Calculated properties

crystal; space group; system; theory; remark; result
Y2Ru2Ga; Immm, orthorhombic; -; vdW-DF3-opt1; -; formation energy -0.49 eV atom⁻¹
Ga2AlAs3; I-4m2, tetragonal; under 0.5 GPa pressure; DFT-HSE06; -; calculated band gap 1.82 eV
Ca2SiAl; Cmcm, orthorhombic; -; PET-OMAD-S (machine-learned potential); without LO-TO splitting; maximum zone-center phonon frequency (no LO-TO splitting) 358 cm^-1
CsBrF2; Pnnm, orthorhombic; under 4 GPa pressure; PBEsol+D3; -; mean atomic volume 20.7 Å³/atom
Hg2MnZnS2Se2; P1, triclinic; (001) biaxial strain, ε_∥ = +3%, ε_⊥ = 0; DFT-PBEsol; -; magnetization M 0.00 μB/atom
NiCuAl; Cmcm; -; DFT-PBEsol; -; mean atomic volume 11.6 Å³/atom
ordered TaW0.5Mo0.5P2; P-6m2, hexagonal; -; DFT-r2SCAN; -; "lattice constant a 3.274 Å; c 13.00 Å; density 10.54 g/cm³; average nearest-neighbor distance 2.479 Å"
Zr8Fe3Ni; P422, tetragonal; -; AM05; -; N(E) within ~0.4 eV of E_F 1.125 states/eV per atom
ordered AuIn0.5Ga0.5Te2; I-42m, tetragonal; in the Ag2InGaTe4 lattice; DFT-r2SCAN; -; calculated band gap 0.00 eV
NbMnTe4; P2/m; -; DFT (LDA); -; "N(E) within ~0.2 eV of E_F 0.728 states/eV per atom; spin polarisation near the Fermi level 1.74 %; maximum site-projected spin moment 3.192 μB"
Si3Ge2Sn; P3m1; -; DFT-PBEsol; without LO-TO splitting; maximum zone-center phonon frequency (no LO-TO splitting) 460 cm^-1
Li2BaTiO4; I-42m, tetragonal; uniaxial [001] strain of -0.75%; PET-OMAD-S (machine-learned potential); -; mean atomic volume 13.0 Å³/atom